{"compound": "oxygen vacancy near the interface between HfO₂ and Ga-terminated GaAs(001)", "system": "5.7 Å into the amorphous HfO2 from interface 2, the lower cation-terminated (001) face of GaAs against HfO2, at a site bonded to 3 Hf", "method": "r²SCAN", "remark": "one site in one model; shallow levels aren't counted; includes a wider rearrangement of the stack; the defect moves or rebonds away from this site; a lower structure may be missing", "stable charge state across the GaAs band gap [e]": 2}